DFT results

We ran r2SCAN+D4 on Sr2OI2 (Ibam) (+2% biaxial strain in the (100) plane) and found that its computed smallest direct gap is 3.922 eV.
When TiMn2Ga (Fm-3m) (lattice parameters set to WMn2Ga values) is calculated with PBEsol (remark: without LO-TO splitting), the top optical phonon is 298 cm⁻¹.
When Cu3PSe4 (I-42m) is calculated with r²SCAN, the energy of formation is -0.20 eV per atom.
When In2GaAlO6 (P-6m2) is calculated with PBEsol, the volume is 11.3 Å³ per atom.
When Nb5Ta2 (R-3m) is calculated with PBEsol, the density of states within about 0.2 eV of the Fermi level is 1.437 states/eV per atom, the shear modulus (Hill average) is 44.48 GPa, the Young's modulus (Hill average) is 123.8 GPa, the elastic constant C11 is 247.4 GPa, the elastic constant C12 is 152.0 GPa and the elastic constant C13 is 169.0 GPa.
When InAl3N2Sb2 (Cm) is calculated with PBEsol, the energy of formation is -0.31 eV per atom.
When Cs3AuO (Pm-3m) is calculated with r²SCAN, the energy of formation is -0.78 eV per atom.
Measurements on InP (cubic, F-43m) find a density of 4.81 g/cm³ (300 K). When rock-salt InP (Fm-3m) is calculated with r²SCAN, the lattice constant a is 5.497 Å, the density is 5.829 g/cm³, the mean distance to the nearest neighbour is 2.749 Å and the mean distance from P to its 6 nearest neighbours is 2.749 Å.
We ran HSE06 on Ti4Ta4CrMo (P-1) (under biaxial strain of -2.4% in the (001) plane) and found that its density of states within about 0.2 eV of the Fermi level is 0.848 states/eV per atom, its energy relative to the unstrained cell is 17.61 meV/atom and its mean in-plane stress, positive in tension is -7.236 GPa.
When YPd (Cmcm) (+2.4% uniaxial strain along [010]) is calculated with HSE03 (remark: doubtful), the energy relative to the unstrained cell is 3.051 meV/atom.
When NaAg3TiSe4 (P-43m) is calculated with PET-OMAD-S (machine-learned potential), the volume is 25.9 Å³ per atom.
When BaO (F-43m) is calculated with r²SCAN, the volume is 26.0 Å³ per atom.